Computed values

rev-vdW-DF2 gives Ga in place of one Si atom 5.4 Å below the Sc-terminated ScSi(010) surface (axes c < a < b) a height of Ga relative to the top atomic plane of the clean surface of -5.34 Å, a deviation of the gallium atom from the regular lattice position of 0.05 Å, a r(Ga–nearest Si) of 2.47 Å, a r(Ga–nearest Sc) of 2.76 Å, a Bader charge on Ga of -1.15 e and a maximum displacement of the host atoms of 0.05 Å.